formula  system  method  remark  Mo 3d XPS chemical shift vs. Mo on the In site (q = +3) [eV]
bixbyite indium oxide  defect pair of a Mo substitutional on In and a C substitutional on O, charge +1, on the In site with 6 O at 2.13 to 2.23 Å, atom: Mo with 1 C at 1.78 Å and 5 O at 1.95 to 2.43 Å, part of the defect  PBEsol ΔSCF on r²SCAN geometries  such values missed their lab check, which had only other elements; less sure, as charge may have moved towards the hole  -2.51